A (101) slab of AlTa2 (thickness of about 10 Å, with substitution of the outermost Al by Co) was studied in PBEsol, where its density of electronic states g(E) within roughly 0.2 eV on either side of the Fermi level equals 0.993 states/eV per atom.

a PdPt3(0001) slab (space group P6_3/mmc, No. 194) (7.0 Å slab) was studied in HISS, where its density of electronic states g(E) within roughly 0.2 eV on either side of the Fermi level equals 0.761 states/eV per atom.

an Au2RhNb2(110) slab (space group Immm, No. 71) (9.3 Å slab) was studied in MS-PBEl, where its density of electronic states g(E) within roughly 0.2 eV on either side of the Fermi level equals 0.833 states/eV per atom.

Within HSE06, the (110) surface of Ti8C3N2 (space group C2/m) (10.2 Å film) is found to have a density of electronic states g(E) within roughly 0.2 eV on either side of the Fermi level of 0.503 states/eV per atom.

Within HSE06, a (010) slab of Ir2CaB2 (thickness of about 9 Å, with substitution of the outermost Ca by Mg) is found to have a density of electronic states g(E) within roughly 0.2 eV on either side of the Fermi level of 0.226 states/eV per atom.

A (100) film of HfTi2O (about 9 Å thick (on the ordered crystal's own axes), with Mo for the outermost Ti) was studied in HSEsol+SOC, where its density of electronic states g(E) within roughly 0.2 eV on either side of the Fermi level equals 0.440 states/eV per atom.

Within PBEsol, a Pd2Co(001) slab (space group Immm, No. 71) (16.2 Å slab) is found to have a density of electronic states g(E) within roughly 0.2 eV on either side of the Fermi level of 1.071 states/eV per atom, a spin polarisation near the Fermi level of -71.97 % and a largest atomic spin magnetic moment of 2.064 Bohr magnetons.

The (11-20) surface of AgCu4Al3 (space group P3m1) (4.1 Å film) was studied in vdW-DF2, where its density of electronic states g(E) within roughly 0.2 eV on either side of the Fermi level equals 0.428 states/eV per atom.